First-principles data

1. BiSbTe3, 2D slab: HSE06 hybrid DFT electron affinity 4.19 eV
2. Mo2SSe3, sheet: DFT (PBE) (remark: doubtful) electron affinity 3.83 eV
3. ordered Sn0.75Ge0.25S, 2D slab: DFT (PBE) (remark: doubtful) electron affinity 3.40 eV
4. WS2, 2D slab, biaxial strain ε_∥ = -1%: DFT (PBE) electron affinity 3.68 eV
5. Ge2SSe3, sheet: MS2 (remark: doubtful) electron affinity 5.55 eV
6. ordered W0.5Mo0.5S2, 2D slab: PBE0@PBE electron affinity 3.31 eV
7. ordered SbBrCl0.5I1.5, 2D slab: MS2 (remark: doubtful) electron affinity 4.02 eV
8. ordered InSe0.5S0.5, 2D slab, biaxial strain ε_∥ = -2%: LAK (remark: doubtful) electron affinity 4.13 eV
9. WSeTe, 2D slab: HSE06 hybrid DFT (remark: doubtful) electron affinity 3.10 eV
10. GeInSbTe4, 2D slab, with the lattice vectors of GeBiSbTe4: PBE+rVV10L (remark: doubtful) electron affinity 4.91 eV
11. InS, sheet: WC electron affinity 4.36 eV
12. W2MoS6, 2D slab, uniaxially strained by +2.4% along a shortest lattice vector: DFT (PBEsol) electron affinity 4.13 eV
13. ordered GaSe0.5S0.5, 2D slab, biaxial strain ε_∥ = +1%: RPBE (remark: doubtful) electron affinity 4.19 eV
14. Sb4Ga2Se6Te3, 2D slab, biaxial strain ε_∥ = +2%: PBE+D3 (remark: doubtful) electron affinity 4.41 eV
15. WSSe, 2D slab, biaxial strain ε_∥ = +1.5%: DFT (PBE) (remark: doubtful) electron affinity 4.33 eV